Simulation summary

a shorted capacitor of polar (Pca21) HfO2 (001) between V-ended VN(111) electrodes (8 cation planes thick, rock-salt VN strained to fit the film, abrupt single-domain model, polarization counted from cubic fluorite) was studied in spin-polarized r2SCAN+rVV10 on geometries relaxed without spin (remark: the same calculation in r2SCAN+rVV10 missed its lab check; includes any change in the interface's bonding), where its change in electron barrier height on polarisation reversal (pointing away from the electrode minus towards it) equals -0.52 eV.

Within r2SCAN+rVV10, a ferroelectric o-phase (Pca21) Hf0.5Zr0.5O2 (001) layer between two grounded Ti-terminated TiN (111) contacts (8 cation planes thick, ordered alloy, rock-salt TiN strained to fit the film, abrupt single-domain model, polarization counted from cubic fluorite, with 1/2 O removed and 1/2 F added for each outermost cation at its top interface, at the bottom electrode) (remark: this method missed its lab check; includes any change in the interface's bonding) is found to have a change in electron barrier height on polarisation reversal (pointing away from the electrode minus towards it) of 0.51 eV and an effective screening length of the electrodes of 0.045 Å.

Within LDA on r2SCAN+rVV10 geometries, a shorted capacitor of polar (Pca21) Hf0.5Zr0.5O2 (001) on Ti-ended TiN(111) and under Al(111) (8 cation planes thick, ordered alloy, rock-salt TiN and fcc Al strained to fit the film, abrupt single-domain model, polarization counted from cubic fluorite, at the top electrode) (remark: the same calculation in r2SCAN+rVV10 missed its lab check; the top electrode is strained by up to 6.9%; an electrode reconstructed; includes any change in the interface's bonding) is found to have a change in electron barrier height on polarisation reversal (pointing away from the electrode minus towards it) of -0.43 eV.

Within r2SCAN+rVV10, an orthorhombic (Pca2_1) Hf0.5Zr0.5O2(001) ferroelectric capacitor with W(110) electrodes at zero bias (8 cation planes thick, ordered alloy, bcc W strained to fit the film, abrupt single-domain model, polarization counted from cubic fluorite, with Hf in place of all the outermost cations at its top interface, at the bottom electrode) (remark: this method missed its lab check; includes any change in the interface's bonding) is found to have a change in electron barrier height on polarisation reversal (pointing away from the electrode minus towards it) of -0.53 eV and an effective screening length of the electrodes of -0.039 Å.

Within PBEsol with a finer k-mesh on r2SCAN+rVV10 geometries, an orthorhombic (Pca2_1) ZrO2(001) ferroelectric capacitor with Mo(110) electrodes at zero bias (8 cation planes thick, bcc Mo strained to fit the film, abrupt single-domain model, polarization counted from cubic fluorite, with 1/2 O added for each outermost cation at its top interface, at the bottom electrode) (remark: the same calculation in r2SCAN+rVV10 missed its lab check; includes any change in the interface's bonding) is found to have a change in electron barrier height on polarisation reversal (pointing away from the electrode minus towards it) of -0.07 eV.

Within PBEsol on r2SCAN+rVV10 geometries, a shorted MIM capacitor with a wurtzite Al0.67Sc0.33N(0001) dielectric and W(110) electrodes (8 cation planes thick, ordered alloy with zigzag chains of the rarer cation, bcc W strained to fit the film, abrupt single-domain model, with 2/3 N added for each outermost cation at its top interface, at the top electrode) (remark: the same calculation in r2SCAN+rVV10 missed its lab check; an electrode reconstructed; includes any change in the interface's bonding) is found to have a change in electron barrier height on polarisation reversal (pointing away from the electrode minus towards it) of -0.12 eV.

Within r2SCAN+rVV10, a shorted capacitor of polar (Pca21) Hf0.5Zr0.5O2 (001) between Mo(110) electrodes (8 cation planes thick, ordered alloy, bcc Mo strained to fit the film, single domain, polarization counted from cubic fluorite, with Sn in place of all the outermost cations at its top interface, at the bottom electrode) (remark: this method missed its lab check; an interface reacted; includes any change in the interface's bonding) is found to have a change in electron barrier height on polarisation reversal (pointing away from the electrode minus towards it) of 0.13 eV and an effective screening length of the electrodes of 0.012 Å.

a shorted MIM capacitor with a wurtzite Al0.67Sc0.33N(0001) dielectric and Mo(110) electrodes (8 cation planes thick, ordered alloy with zigzag chains of the rarer cation, bcc Mo strained to fit the film, abrupt single-domain model, with 1/3 N added for each outermost cation at its top interface, at the top electrode) was studied in PBEsol with a finer k-mesh on r2SCAN+rVV10 geometries (remark: the same calculation in r2SCAN+rVV10 missed its lab check; an electrode reconstructed; includes any change in the interface's bonding), where its change in electron barrier height on polarisation reversal (pointing away from the electrode minus towards it) equals -0.37 eV.

Within PBEsol on r2SCAN+rVV10 geometries, a wurtzite-phase Al0.75Y0.25N (0001) layer between two grounded Ta-terminated TaC (111) contacts (8 cation layers thick, ordered alloy with minority cations in zigzag chains, rock-salt TaC strained to match the film, abrupt interfaces, single domain) (remark: the same calculation in r2SCAN+rVV10 missed its lab check; the electrode is strained by up to 6.2%; includes any change in the interface's bonding) is found to have a change in electron barrier height on polarisation reversal (pointing away from the electrode minus towards it) of -0.24 eV.

a short-circuited Au(001)/PbZr0.5Ti0.5O3(001)/Au(001) capacitor with a tetragonal P4mm film (16 cation planes thick, ending in (Zr,Ti)O2 below and PbO above, ordered alloy, fcc Au strained to fit the film, abrupt single-domain model, at the bottom electrode) was studied in PBEsol with a finer k-mesh on r2SCAN+rVV10 geometries (remark: the same calculation in r2SCAN+rVV10 missed its lab check; sensitive to the k-mesh; includes any change in the interface's bonding), where its change in electron barrier height on polarisation reversal (pointing away from the electrode minus towards it) equals 1.19 eV.

Within RPBE on r2SCAN+rVV10 geometries, a shorted MIM capacitor with a wurtzite AlN(0001) dielectric and Ag(001) electrodes (film thickness 8 cation planes, face-centered cubic silver strained in-plane to match the film, atomically sharp interfaces, single-domain state) (remark: the same calculation in r2SCAN+rVV10 missed its lab check; the electrode is strained by up to 7.0%; an electrode reconstructed; includes any change in the interface's bonding) is found to have a change in electron barrier height on polarisation reversal (pointing away from the electrode minus towards it) of 1.40 eV.